Calculated properties

With r²SCAN-D4/SMD//B3LYP-D4, we obtain for the aqueous oxidation of the Si-H bond of SiH-H on an edge of a ten-atom cage cut from silicon and capped with H, as on a (100) face (a cluster model of silicon) by H2O2 with F⁻ (3 further explicit waters, etchant at 1 mol/L, its parts already together, multistep oxidation) (remark: this method missed its lab check) a Gibbs free energy barrier at 25 °C (largest rise from the reactants or any preceding minimum) of 76.7 kJ/mol and a common logarithm of the transition-state theory (TST) rate per bond per second with 1 molar pre-associated etchant at 25 °C of -0.6.